DFT results

crystal  symmetry  case  expt.  functional  remark  result
Si2H2Cl4  P2_1/c  at 3 GPa  -  rVV10  -  atomic volume 18.9 Å^3/atom
Y4S3O4  Amm2  -  -  SevenNet-l3i5 (machine-learned potential)  without LO-TO splitting  highest optical phonon frequency at Γ 555 cm-1
NbMo2CrN4  P3m1  P3m1 ordering, 14% unlike pairs  -  SevenNet-0 (machine-learned potential)  -  energy relative to the P3m1 ordering with 9% unlike pairs -18.91 meV per atom
hexagonal U2N3  -  -  U2N3 (Ia-3): formation enthalpy = -169.4 kcal/mol (298 K, dissociation pressure)  DFT-PBEsol  -  E_f -1.41 eV atom⁻¹
ordered Cd0.125Zn0.875O  P3m1  +2% (11-20) biaxial strain  -  hybrid DFT (HSE06)  -  atomic volume 12.8 Å^3/atom
SnCN2  R-3m  -  -  DFT (r2SCAN)  -  theoretical density 4.064 g/cm^3; mean nearest-neighbor separation 1.568 Å; unit cell dimension a 3.857 Å; unit-cell parameter c 15.11 Å; Sn-site bond length averaged over the 6 nearest neighbours 2.570 Å
ordered ZrSe1.2Te0.8  P-3m1  +1% (0001) biaxial strain  -  hybrid DFT (HSE06)  -  DOS near EF (about ±0.4 eV) 0.168 states/eV per atom
Y2AuZn3  P4mm  -  -  hybrid DFT (HSE06)  -  DOS near EF (about ±0.2 eV) 0.456 states/eV per atom
PdCo7Ge4  P-3m1  -  -  DFT (r2SCAN)  -  DOS near EF (about ±0.4 eV) 0.937 states/eV per atom
CrCo3S4  P-43m  -1% biaxial strain in the (001) plane  -  optB88-vdW  -  strain energy Es 1.552 meV per atom; average in-plane stress (σxx + σyy)/2 (tensile > 0) -1.425 GPa
Ta3VMn4Co8  Pm-3m  +0.5% (111) biaxial strain  -  DFT-PBEsol  -  net spin moment 1.44 μB per atom
UNi2P2O10  P-1  -  -  DFT-PBEsol  -  theoretical density 5.240 g/cm^3; mean nearest-neighbor separation 1.683 Å; unit cell dimension a 5.096 Å; b 5.572 Å; unit-cell parameter c 7.362 Å; Ni-site bond length averaged over the 4 nearest neighbours 2.035 Å